Within r2SCAN+rVV10, Rb₂LiAs in Cmcm is found to have a mean atomic volume of 33 Å³ per atom. Within r2SCAN+rVV10, LiMg3S2Br3 in P3m1 is found to have a formation energy per atom of -1.6 eV atom⁻¹. Within HSE06, stannite Cu₂CdSnTe₄ is found to have a calculated minimum direct band gap of 0.71 eV. Within PBEsol+DMFT at 600 K, rubidium iron molybdate in P-3m1 is found to have a proportion of states on the magnetic ions at that gap's poorer edge of 3 %. Na₂Au₃In in Pmna was studied in r2SCAN, where its total magnetic moment per atom equals 0.0 μ_B/atom. TcMn₂ in Cmcm was studied in r2SCAN, where its total magnetic moment per atom equals 1.0 μ_B/atom. Within r2SCAN+U, CaNiO3 in P-1 is found to have a formation energy per atom of -1.8 eV atom⁻¹. Within HSE06, CsCl5 in I4/mmm is found to have a calculated minimum direct band gap of 3.21 eV.